Crystal & Space group & System & Theory & Remark & Result \\
\hline
Si3GeO8 & C2 & neutral Li interstitial, 24-atom cell, from the pure elements & PBE+D3(BJ) & - & ΔE$_f$ -0.73 eV \\
α-TiNI & Pmmn & sheet, 1 layer & PBE+D3(BJ) & - & energy of cleavage 0.32 J/m^2 \\
Ti3SnS8 & P-3m1 & - & GFN1-xTB (tight binding) & doubtful: it relaxed to a cell whose proportions differ from the given one's by over 8% & density of electronic states g(E) within roughly 0.4 eV on either side of the Fermi level 0.503 states/eV per atom \\
Cu$_3$Mg$_3$P$_4$ & P$\bar{4}$3m & - & SevenNet-0 (machine-learned potential) & - & volume 17.6 Å^3/atom \\
Ta$_5$NbN$_6$ & P$\bar{6}$2m & - & PBE & - & density of electronic states g(E) within roughly 0.4 eV on either side of the Fermi level 0.120 states/eV per atom \\
MoSiAs & P4/nmm & Al substituting for Si, 1 in 8 & PW91 & - & density of electronic states g(E) within roughly 0.4 eV on either side of the Fermi level 0.530 states/eV per atom \\
Pd$_4$Se & P$\bar{4}$2$_1$c & (001) face, film thickness 8.5 Å & r2SCAN+rVV10 & - & work function φ 4.81 eV \\
In2GaAlN4 & Pm & neutral Ga interstitial, 32-atom cell & PBE+D3(BJ) & - & computed maximum gap around the Fermi energy 0.863 eV; computed occupied-unoccupied gap 0.000 eV \\